Calculated properties

crystal  symmetry  theory  remark  aggregate compressional wave velocity VP [km/s]  transverse sound velocity vt of the polycrystalline aggregate [km/s]  θD^el [K]  lab value
orthorhombic In2Al2Mo2Sc  Imm2, No. 44  HSE06  -  5.865  3.303  416.3  -
AlGaPSb  Pm  vdW-DF2  -  4.869  2.911  320.2  -
cubic RhAsSe  P213, No. 198  r2SCAN  -  5.759  3.392  429.3  -
cubic Ru2TiSi  Fm-3m, No. 225  PBEsol  -  7.183  4.003  563.2  -
orthorhombic Al2Ga4As5P  C222, No. 21  GFN1-xTB (tight binding)  -  4.783  2.617  305.8  -
cubic In2AuPd  Fm-3m, No. 225  MACE-MPA-0 (machine-learned potential)  -  2.963  0.976  123.1  -
monoclinic Rb4TeSSe4  Cm, No. 8  PBEsol  -  2.624  1.495  154.5  -
LaPtNi4  Cmmm  PBEsol  -  4.909  2.578  351.8  -
cubic Zn2Zr3O  P4132, No. 213  MACE-MPA-0 (machine-learned potential)  -  5.429  2.940  383.2  -
monoclinic GaAl2In3N5As  Cm, No. 8  PET-OMat-S (machine-learned potential)  -  5.599  2.901  391.4  -
cubic BiAgSrBa  F-43m, No. 216  PET-OMat-S (machine-learned potential)  -  2.814  1.598  160.4  -
half-Heusler PtTiGe  -  HSE06  -  5.187  2.683  345.2  -
monoclinic NiCo3Ir  Cm, No. 8  r2SCAN  -  5.708  3.138  457.9  -
trigonal MoSiGe  P3212, No. 153  PBEsol  -  7.017  4.192  572.6  -
zinc-blende CdS  F-43m, No. 216  PBEsol+D3(BJ)  -  4.256  1.825  211.8  CdS (P63mc): Debye temperature = 210 K (300 K); CdS (hexagonal, class 6mm, P63mc): transverse speed of sound = 1800 m/s (piezoelectrically stiffened shear mode v4D); CdS (wurtzite, P63mc): longitudinal speed of sound = 4.24 km/s
Zr4SeS7  R3m  GFN1-xTB (tight binding)  -  3.449  1.912  217.5  -
monoclinic Al4GaInN2P4  Cm, No. 8  MACE-MPA-0 (machine-learned potential)  -  6.786  3.590  458.0  -
orthorhombic Al2Mg3Co6Si  Immm, No. 71  PBEsol  -  7.064  4.191  607.5  -
orthorhombic Pd12TeSeS2  Imm2, No. 44  r2SCAN  doubtful: it relaxed to a cell whose proportions differ from the given one's by over 8%  3.635  1.151  152.7  -
monoclinic Al2Ga2PSbAs2  Pm, No. 6  PBEsol  -  5.256  2.996  345.9  -
orthorhombic Be3Li6Si2Ge  Imm2, No. 44  r2SCAN  -  8.064  5.243  747.0  -
monoclinic Pd7Fe5  C2/m, No. 12  PBEsol  -  5.143  2.443  343.5  -
Hf5ScRu4Ga2  I4/mmm  PBEsol  -  4.627  2.405  312.4  -
TiAuAl  F-43m  HSE06  -  5.172  2.782  349.7  -
monoclinic In4ScYN6  C2/m, No. 12  PBEsol  -  6.504  3.677  522.5  -
K6ZnCdH10  I-42m  PBEsol  -  3.902  2.343  297.1  -
cubic LaK2O6At  Fm-3m, No. 225  PET-MAD-S 1.6 (machine-learned potential)  -  5.493  2.945  384.7  -
cubic MnCrNb2  Fm-3m, No. 225  PET-OMat-S (machine-learned potential)  -  6.001  2.960  403.8  -
rhombohedral Ni3CuRhTa  R3m, No. 160  PBEsol  -  5.784  3.092  449.6  -
Ni3Fe3Cu2  Cmmm  HSE06  -  4.594  2.633  381.3  -
monoclinic Al10Ga2As3P5Sb4  Cm, No. 8  PET-MAD-S 1.6 (machine-learned potential)  -  5.556  3.149  361.8  -
orthorhombic Al5P2Sb3  Imm2, No. 44  PBEsol  -  5.446  3.050  344.3  -